Formula	Space group	Case	Functional	Remark	Result	experiment
Sr2BiTaO6	Fm-3m, cubic	-	MS0	-	directionally averaged hole effective mass (harmonic mean) 0.332 m0	-
BaAl4O7	C2/c, monoclinic	uniaxial strain ε = +3.6% along [001]	GGA-PBEsol	doubtful	directionally averaged hole effective mass (harmonic mean) 1.996 m0	-
CsCl-type SrS	-	under an applied pressure of 1.5 GPa	DFT-LDA	-	directionally averaged hole effective mass (harmonic mean) 0.405 m0	-
MgLi2TiS4	I-42m, tetragonal	-	r²SCAN-L	-	directionally averaged hole effective mass (harmonic mean) 1.710 m0	-
C6H4BrPO2	P1, triclinic	under an applied pressure of 2 GPa	PBEsol+D3(BJ)	doubtful	directionally averaged hole effective mass (harmonic mean) 2.350 m0	-
Ba3ZrHf2O9	P4/mmm, tetragonal	under an applied pressure of 3 GPa	GGA-PBEsol	doubtful	directionally averaged hole effective mass (harmonic mean) 1.192 m0	-
RbTe	P-62m, hexagonal	-	r²SCAN	-	directionally averaged hole effective mass (harmonic mean) 1.386 m0	-
MgCdZnSe3	P63mc, hexagonal	-	BLYP	-	directionally averaged hole effective mass (harmonic mean) 0.335 m0	-
Rb3KIn4Bi4H4	R3m, rhombohedral	constrained to the Rb3KIn4Sb4H4 lattice	GGA-PBEsol	doubtful: the gap is so narrow that the bands may be inverted	directionally averaged hole effective mass (harmonic mean) 0.144 m0	-
CB4Cl6O	R3m, rhombohedral	applied [11-20]–[0001] shear of +3%	HSE06+D3	doubtful	directionally averaged hole effective mass (harmonic mean) 4.260 m0	-
Al8P5As3	Pm, monoclinic	-	SOGGA11	-	directionally averaged hole effective mass (harmonic mean) 0.307 m0; energy relative to the Amm2 ordering with 38% unlike pairs -0.554 meV/atom	-
GaBr2	C2/m	at 6 GPa	LDA (VWN)	-	directionally averaged hole effective mass (harmonic mean) 0.577 m0	-
Li2RaSiSe4	I-42m	-	MS0	-	directionally averaged hole effective mass (harmonic mean) 0.895 m0	-
Pb2NiF6	P-3m1, trigonal	-	r²SCAN	doubtful	directionally averaged hole effective mass (harmonic mean) 6.958 m0	-
Be2HgZnTeSe3	Cm, monoclinic	under biaxial strain of +0.8% in the (001) plane	GGA-PBEsol	-	directionally averaged hole effective mass (harmonic mean) 0.241 m0; E_strain 0.917 meV/atom; average in-plane stress (tensile positive) 0.854 GPa	-
Mg3SnSi2O8	C2/m, monoclinic	under biaxial strain of +2% in the (100) plane	r²SCAN	-	directionally averaged hole effective mass (harmonic mean) 2.427 m0; E_strain 5.689 meV/atom; average in-plane stress (tensile positive) 3.927 GPa	-
AlB2N3	Cm, monoclinic	under an applied pressure of 3 GPa	GLLB-SC	doubtful	directionally averaged hole effective mass (harmonic mean) 1.185 m0	-
C12H14N4O6Hg	P-1, triclinic	constrained to the C12H14N4O6Zn lattice	PBEsol+D3	doubtful	directionally averaged hole effective mass (harmonic mean) 3.151 m0	-
CuCdAlTe3	Cm, monoclinic	-	GGA-PBEsol	-	directionally averaged hole effective mass (harmonic mean) 0.189 m0; isotropic shear modulus μ (Hill approximation) 20.34 GPa; Young's modulus E in the Hill approximation 53.83 GPa; Poisson's ratio (Voigt–Reuss–Hill average) 0.324; isotropic aggregate VP 3.746 km/s	-
HgZn5S5Se	P3m1, trigonal	-	GGA-PBEsol	-	directionally averaged hole effective mass (harmonic mean) 0.426 m0; isotropic shear modulus μ (Hill approximation) 28.41 GPa; Young's modulus E in the Hill approximation 75.23 GPa; C11 107.8 GPa; C12 53.43 GPa	-
8H-SiC	P63mc	-1.6% biaxial strain in the (11-20) plane	r²SCAN	-	directionally averaged hole effective mass (harmonic mean) 0.572 m0; E_strain 9.801 meV/atom; average in-plane stress (tensile positive) -9.591 GPa	unstrained SiC (phase not stated): hole mass 1 m_e
Li3Y3Pd2PtSi3	Imm2, orthorhombic	-	AM05	doubtful	directionally averaged hole effective mass (harmonic mean) 0.274 m0	-
α-cristobalite GeO2	P41212, tetragonal	-	r²SCAN	-	directionally averaged hole effective mass (harmonic mean) 2.604 m0	-
AlB4N5	I-4m2, tetragonal	under biaxial strain of -0.5% in the (100) plane	GGA-PBEsol	doubtful	directionally averaged hole effective mass (harmonic mean) 0.959 m0	-